AuAg2 (Immm, no. 71), cadmium-on-gold substitution (Cd_Au), 1 of 9 replaced by SevenNet-l3i5 (machine-learned potential) => substitution energy -0.13 eV
Mg3RuZn8 (P3m1) by r²SCAN-L => mean density of states in a window of roughly ±0.4 eV centred on EF 0.251 states/eV per atom
SrRu2GeAs (I4mm, no. 107), (100) surface, 4.2 Å slab by MS-PBEl => work function Φ 3.82 eV
MgSc5Ni4 (P4/mmm), (110) surface, 4.5 Å film by GGA-PBEsol => work function Φ 3.30 eV
rock salt GaN (Fm-3m, no. 225) by HSE06 => calculated max. energy gap near EF 1.902 eV, calculated energy separation between the highest filled and lowest empty states 1.902 eV [measured: GaN (wurtzite, P63mc): band gap = 3.42 eV (300 K)]
Y3Co2Sn3 (C2/m) by GGA-PBEsol => mean atomic volume 21.6 Å³ per atom
Co4AgAl5 (P4/mmm), (110) surface, 4.0 Å film by r²SCAN => mean density of states in a window of roughly ±0.2 eV centred on EF 0.968 states/eV per atom
HgIn2PbCl4 (C2/m), (010) surface, 8.7 Å film by r²SCAN => E_vac − E_VBM 5.41 eV
FeRhCu2 (I-4m2, no. 119), (100) surface, 7.3 Å slab by HSEsol => calculated band gap 0.00 eV
PtTeSeS3 (P-1, no. 2) by r²SCAN+rVV10 (remark: doubtful: the gap is so narrow that the bands may be inverted) => electron band mass 0.35 mₑ
Ba2SeH2 (I4/mmm, no. 139) by r²SCAN => bulk elastic modulus 36 GPa
W3MoSe6Te2 (Pmm2, no. 25), iodine-on-tellurium substitution (I_Te), 1 of 4 replaced by r²SCAN+D3(BJ) => calculated max. energy gap near EF 0.719 eV, calculated energy separation between the highest filled and lowest empty states 0.000 eV
SrLaNiO4 (I4mm), Cd substituting for Ni, 1 in 5 by r²SCAN+rVV10 => mean density of states in a window of roughly ±0.4 eV centred on EF 0.102 states/eV per atom, spin polarisation near the Fermi level 95.73 %, total spin moment per cell 3 μB, maximum spin magnetic moment on a single atom 0.787 μB
Mg2Zn2S3Te (Cm, no. 8), (010) surface, 6.0 Å slab by HSE06 => calculated smallest direct gap 3.374 eV
LiYbPb (P-6m2), (11-20) surface, 4.8 Å film by GGA-PBEsol => specific surface energy 0.78 J/m²
Sc3Mo4 (I4/mmm), (101) surface, 9.4 Å film by optB88-vdW (remark: doubtful: it includes the strain energy of another functional's geometry) => specific surface energy 2.33 J/m²
Ru2IrSi3 (P4/mmm, no. 123), (110) surface, 8.3 Å slab by TM => work function Φ 4.93 eV
Pd4Si (Fdd2, no. 43) by HSE06 => bulk elastic modulus 154 GPa [measured: Pd4Si (amorphous): bulk modulus = 180 GPa]
Nb2NiAl3 (P63/mmc, no. 194) by r²SCAN => formation energy -0.58 eV atom⁻¹
K3Ag3Sb2 (R-3m, no. 166), neutral antimony vacancy defect (Vac_Sb), simulation box of 32 atoms by HSE06 => calculated max. energy gap near EF 1.325 eV, calculated energy separation between the highest filled and lowest empty states 0.000 eV
ZrCoGe (P4/nmm, no. 129), (100) surface, 13.3 Å slab by vdW-DF2 => calculated band gap 0.00 eV
ScPtNiSn (F-43m), (110) surface, 9.0 Å film by r²SCAN+rVV10 => work function Φ 3.94 eV
TaMoNb4W10 (Amm2) by r²SCAN => mean nearest-neighbour (NN) distance of molybdenum for a coordination number of 8 2.771 Å
Hf6NbC7 (R-3m, no. 166), neutral hafnium vacancy defect (Vac_Hf) (site 3 of 3), 42-site supercell, all Δμ = 0 relative to the elemental phases by r²SCAN => E_form 9.94 eV